{"formula": "Bi4As2Se3", "sg": "P-3m1", "case": "arsenic-site silicon, 1-in-8 replacement", "xc": "HSE06+D3(BJ)", "remark": "doubtful: it includes the strain energy of another functional's geometry", "substitution energy [eV]": 1.57}
{"formula": "NbRhPtCu", "sg": "I-4m2", "case": "rhodium-site palladium, 1-in-8 replacement", "xc": "HSE06", "substitution energy [eV]": 0.26}
{"formula": "LaGaBi2", "sg": "P6/mmm", "case": "bismuth-site antimony (next to 4 Bi and 4 La), 1-in-24 replacement", "xc": "r2SCAN", "substitution energy [eV]": -0.17}
{"formula": "AuCoS2", "sg": "P2/c", "case": "gold-site silver, 1-in-8 replacement", "xc": "PET-MAD-S 1.6+D3(BJ) (machine-learned potential)", "substitution energy [eV]": -0.07}